## Ba2Sr2Bi2O (space group #139)
PBEsol results
effective mass of electrons: 0.17 m_0

## ScPb (space group #63)
LDA results
mean atomic volume: 24 Å3/atom

## TaAsO5 (space group #129)
r2SCAN results
E_form: -2.2 eV/atom

## K3RbPd2H4 (space group #38)
PBEsol results
computed energy gap: 0.8 eV

## NbRhPb (space group F-43m)
PBEsol results
remark: without LO-TO splitting
ω_max(Γ): 209 1/cm

## Sc2AlInO6 (space group P21/c)
r2SCAN results
low-frequency dielectric constant: 28

## FeCd2Ag (space group #123), +3% (001) biaxial strain, out-of-plane dimension fixed
PBEsol+SOC results
net magnetic moment μ: 0.6 μB/atom

## rhombohedral BaTiO3 (space group R3m), +2% biaxial strain in the (10-10) plane
RS-DDH results
computed E_g^dir: 4.563 eV
expt.: unstrained BaTiO3 (tetragonal, P4mm): smallest direct gap = 3.13 eV (single crystal, 298 K, from k^2 extrapolation, optical absorption edge)

## WSnS2Se2 (space group #160)
r2SCAN results
remark: doubtful: it includes the strain energy of another functional's geometry
E_form: -0.3 eV/atom

## Ga5As4Sb (space group #82), cell parameters taken from In5As4Sb
r²SCAN0 results
remark: doubtful: the run may have ended in a false, metastable or unconverged electronic or spin state
computed E_g^dir: 0.406 eV

## Ti2N2O (space group #139)
WC results
mean atomic volume: 14 Å3/atom

## TiMoGeC3 (space group #156), (0001)-plane biaxial strain: -1.6%
LAK results
DOS within ~0.4 eV of E_F: 0.172 states/eV per atom

## In2Al4N5As (space group Cm)
PET-OMat-S (machine-learned potential) results
mean atomic volume: 14 Å3/atom

## Cd2SSe (space group #141), (001)-plane biaxial strain: -1.5%
r2SCAN results
lowest ω_opt(Γ) (< 0 if imaginary): 54.17 1/cm

## Zn2SnSe4 (space group P-42m)
PBEsol+U results
m_h* (harmonic average over directions): 0.185 m_0

## Fr2AgBiBr5Cl (space group I4mm)
GAM results
effective mass of electrons: 0.32 m_0